Calculations on the Dy-Al compound DyAl3 (Pm-3m) with r2SCAN (remark: 4f levels left out) yield a calculated band gap of 0.00 eV.

Calculations on a film of ThTe(100) (Pm-3m) on Cu3AsS4(010) (Pmn2_1) with r2SCAN+rVV10 yield a shortest distance across of 2.74 Å and an interface dipole of -1.22 eV.

Calculations on Fm-3m Pd(100) on P4/nmm AgLaOS(102) with r2SCAN+rVV10 with HSE06 band edges (remark: this method failed a lab check: a barrier's change between two metals on one substrate) yield an electron barrier of 1.27 eV and a hole barrier of 1.12 eV.

Calculations on Ti(0001) bonded to LaScO3(010) with r2SCAN+rVV10 yield a spacing of 1.23 Å.

With HSE06 + spin-orbit coupling, we obtain for InAs0.1875P0.8125/In0.9375Ga0.0625As0.75P0.25 on InP(110) an electron barrier from the first layer into the second of -0.222 eV, a hole barrier from the first layer into the second of -0.339 eV, a calculated first layer's gap of 1.18 eV and a calculated second layer's gap of 0.620 eV.

With r2SCAN+rVV10 with HSE06 band edges, we obtain for CoGa(111) (Pm-3m) deposited on La2Si2O7(001) (P2_1/c), fit 2 (remark: this method failed a lab check: a barrier's change between two metals on one substrate) an electron barrier of 3.10 eV and a hole barrier of 3.85 eV.

With r2SCAN+rVV10 with HSE06 band edges, we obtain for CdBr2 on PtTeS (remark: this method failed a lab check: barrier for holes) a hole barrier from the lower sheet into the upper of 1.42 eV.

With r2SCAN+rVV10 with HSE06 band edges, we obtain for P-1 Ca2V2O7(101) on Pca21 ZrO2(100) a valence offset (film less substrate) of 0.448 eV and a conduction offset (film less substrate) of -0.543 eV.

With r2SCAN, we obtain for the (100) surface of rock-salt MgSe (Fm-3m) a surface energy of 0.40 J/m².

Calculations on a film of HfMn on a-SiO2 with r2SCAN with HSE06 band edges (remark: a learned potential made the glass; doubtful) yield a hole barrier of 5.57 eV.

With r2SCAN+rVV10, we obtain for Pnma Ir2Si(010) on P-4m2 InGaSb2(100) [zincblende (110)] (remark: this method failed a lab check: work of separation) a work of separation of 2.38 J/m².

With r2SCAN+rVV10, we obtain for a film of KAuO2(010) (Pmmm) on ZnTe(100) (F-43m) a work of separation of 0.573 J/m², a shortest distance across of 2.03 Å and an interface dipole of -2.96 eV.